Formula	Space group	System	Functional	Remark	Result	experiment
calcium cadmium zinc selenide CaCd₂ZnSe₄	R3m	-	WC	-	hole eff. mass (directional harmonic avg.) 0.470 m_0	-
Fe₂CoPtNi₂ intermetallic	P4mm	under biaxial strain of -2.4% in the (110) plane	HISS	doubtful: it relaxed to a cell whose proportions differ from the given one's by over 8%	calculated band gap E_g 0.00 eV	-
MgRhAl intermetallic	P6̄2m	-	DFT (PBEsol)	-	density of states within about 0.2 eV of the Fermi energy 0.362 states/eV per atom	-
La₃Tl₂Ga intermetallic	P3̄m1	-	DFT (PBEsol)	-	density of states within about 0.2 eV of the Fermi energy 0.843 states/eV per atom; Voigt–Reuss–Hill shear modulus 19.94 GPa; E_Hill 53.40 GPa; elastic constant C11 90.69 GPa; elastic constant C12 42.68 GPa; elastic constant C13 32.37 GPa	-
C	Fd-3m	+2.4% biaxial strain in the (110) plane, other dimensions held	CAM-B3LYP	-	calculated direct band gap 9.543 eV; energy difference ΔE with respect to the unstrained lattice 25.00 meV per atom; direction-averaged in-plane stress σ_ip (positive for tension) 28.78 GPa	unstrained C (diamond, Fd-3m): smallest direct gap 7.4 eV (300 K)
scandium indium tin carbide Sc₄InSnC₂	P6̄m2	-	DFT (PBEsol)	-	V/N 17.9 A^3/atom	-
LaAg2In2	Fmmm	-	DFT (PBEsol)	-	density of states within about 0.4 eV of the Fermi energy 0.625 states/eV per atom; maximum phonon frequency at Γ (simulation cell) 194.4 cm-1	-
CaY2SnO6	R3	+1.5% biaxial strain in the (10-10) plane	HSE06 hybrid DFT	-	V/N 14.1 A^3/atom	-
calcium scandium selenide CaSc₂Se₄	I422	-	DFT (PBEsol)	without LO-TO splitting	highest phonon wavenumber at q = 0 (without LO–TO splitting) 318 cm-1	-
Ba₃HfZrTiO₉	P3m1	biaxially strained by +2% in the (0001) plane, cell otherwise fixed	DFT (PBEsol)	without LO-TO splitting	highest phonon wavenumber at q = 0 (without LO–TO splitting) 740 cm-1	-
GePb5C2	R3m	-	DFT (PBEsol)	-	V/N 24.8 A^3/atom	-
Si	C2/m	under biaxial strain of +4.5% in the (001) plane	PBEsol on HSE06 bands with spin–orbit coupling	-	isotropically averaged electron mobility μ_e at room temperature 218.6 cm² V⁻¹ s⁻¹; mean mobility of electrons parallel to the strained plane at room temperature 308.8 cm² V⁻¹ s⁻¹; μ_e at room temperature (⊥ strained plane) 38.23 cm² V⁻¹ s⁻¹; 300 K hole mobility μ_p, avg. over crystal directions 3165 cm² V⁻¹ s⁻¹; in-plane averaged hole mobility μ_h (strained plane, T = 300 K) 2594 cm² V⁻¹ s⁻¹; μ_p normal to the strained plane at room temperature 4307 cm² V⁻¹ s⁻¹	Si (phase not stated): electron mobility 1350 cm²/(V s) (300 K, doping 1e15 cm-3); unstrained Si (Fd-3m): hole mobility 480 cm²/(V s) (approximate)
barium rhodium arsenide BaRhAs₂	R3̄m	-	DFT (PBEsol)	-	heat of formation -0.80 eV/atom	-
ordered In₀.₂₅Ga₀.₇₅N	P4̄m2	+0.75% uniaxial strain parallel to [100]	PET-OMat-S+D3(BJ) (machine-learned potential)	-	energy difference ΔE with respect to the unstrained lattice 0.530 meV per atom; uniaxial tensile stress (negative in compression) 1.782 GPa	-
W₅Mo intermetallic	P4/mmm	at the lattice parameters of Nb₅Mo	HSE06 hybrid DFT	without LO-TO splitting	highest phonon wavenumber at q = 0 (without LO–TO splitting) 225 cm-1	-
half-Heusler VFeSb	-	under 2.5 GPa	HSE06 hybrid DFT	-	calculated direct band gap 2.097 eV	-
GdIr₃Pt₂ intermetallic	P6/mmm	-	PBEsol+U	-	density of states within about 0.2 eV of the Fermi energy 0.802 states/eV per atom; near-E_F spin polarization 1.17 %; maximum local spin moment 6.888 Bohr magnetons	-
ZnGeO₃	Amm2	uniaxially strained by +2.4% along [010], zero transverse strain	r2SCAN+D3(BJ)-ATM	-	energy difference ΔE with respect to the unstrained lattice 6.464 meV per atom; uniaxial tensile stress (negative in compression) 6.064 GPa	-
Ga₂SiTe	I4̄2d	-	DFT (PBEsol)	-	Debye temperature from elastic constants 288.5 K	-
SiC₃O₈	C2	-	HSE06 hybrid DFT	doubtful: it includes the strain energy of another functional's geometry	heat of formation -1.37 eV/atom	-
SrCaMgAsBi	Cmc2₁	-	r2SCAN meta-GGA	-	compression modulus 39 GPa	-
magnesium mercury oxide MgHg₂O₃	Immm	-	WC	doubtful: it relaxed to a cell whose proportions differ from the given one's by over 8%	V/N 12.7 A^3/atom	-
iron gallium boride Fe₂GaB₂	P2/m	-	SevenNet-l3i5 (machine-learned potential)	-	V/N 9.7 A^3/atom	-
SnPbGe₂CSi₃	Pm	-	optB88-vdW	doubtful: the cell and its end members may not have kept one structure	mixing energy relative to SnPbGe₃Si₃ and SnPbC₃Si₃ in the Pm structure 68.48 meV per atom	-
copper niobium oxide CuNbO₃	C2/m	under biaxial strain of +0.8% in the (001) plane	DFT (PBEsol)	without LO-TO splitting	highest phonon wavenumber at q = 0 (without LO–TO splitting) 881 cm-1	-
TaV4	I4/m	-	DFT (PBEsol)	-	density of states within about 0.4 eV of the Fermi energy 1.548 states/eV per atom; Voigt–Reuss–Hill shear modulus 34.42 GPa; E_Hill 97.56 GPa; elastic constant C11 247.1 GPa; elastic constant C12 190.0 GPa; elastic constant C13 151.6 GPa	-
CdMg3ZnSTe4	Cm	-	MACE-MPA-0 (machine-learned potential)	-	Voigt–Reuss–Hill shear modulus 14.98 GPa; E_Hill 39.99 GPa; maximum phonon frequency at Γ (simulation cell) 312.2 cm-1; mixing energy relative to CdZn₄STe₄ and CdMg₄STe₄ in the Imm2 structure -0.788 meV per atom; Poisson's ratio (Hill) 0.334; isotropic aggregate V_P 3.804 km/s	-
WRuIr₂ intermetallic	I4/mmm	-	r2SCAN+rVV10	-	heat of formation -0.24 eV/atom	-
cesium sodium gallium fluoride Cs₂NaGaF₆	Fm3̄m	-	vdW-DF-cx	-	calculated direct band gap 6.061 eV	-
strontium gold oxide SrAu₂O₄	I4₁/a	-	DFT (PBEsol)	-	wavenumber of the lowest-lying optical phonon at the Brillouin zone centre (negative if imaginary) 102.1 cm-1; average lattice thermal conductivity at room temperature 12.99 W/(m K); lattice thermal conductivity κ_⊥ (normal to c) at room temperature 11.97 W/(m K); κ_L,c(300 K) 15.03 W/(m K); average lattice thermal conductivity of the isotopically pure crystal at room temperature 13.01 W/(m K)	-
Mg₃HgS₃Te	Pmm2	-	r2SCAN+SOC	-	calculated band gap E_g 1.22 eV	-
CaLaZn intermetallic	Cm	-	DFT (PBEsol)	doubtful: it relaxed to a cell whose proportions differ from the given one's by over 8%	V/N 28.9 A^3/atom	-